Computed values

Task: estimate the r2SCAN+rVV10 with HSE06 band edges result for P incorporated on the Mg sublattice in MgZnSe₂ (No. 115) (alloy with ordered site occupancies).
Answer: highest stable charge 3 e and lowest stable charge -1 e

Q: What does dielectric-dependent range-separated hybrid r2SCAN give for substitutional defect Ca_Mo in an unsupported 2H-MoS₂ sheet one monolayer thick?
A: The highest stable charge is 1 e and the lowest stable charge is -2 e.

Q: What does HSE give for Mg incorporated on the Al sublattice in Al₄Sb₃As (No. 215) (alloy with ordered site occupancies) (remark: not checked against measurements)?
A: The highest stable charge is 0.00 e and the lowest stable charge is -1 e.

Task: estimate the r2SCAN with HSE06 band edges result for F on O's site in MgZnO2 (Pmc21) (an ordered alloy, on the 2a site with 2 Mg + 2 Zn neighbours at a mean 1.98 Å) (remark: this method missed its lab check).
Answer: highest stable charge 1 e and lowest stable charge 0.00 e